Ni₄Co₃Hf₂ (#12), -0.8% biaxial strain parallel to (010); GGA-PBEsol; density of states within about 0.2 eV of the Fermi level: 0.921 states/eV per atom; spin polarisation near the Fermi level: -21.01 %; largest spin moment on one atom: 0.889 μB; energy relative to the unstrained cell: 1.777 meV/atom; mean in-plane stress, positive in tension: -2.843 GPa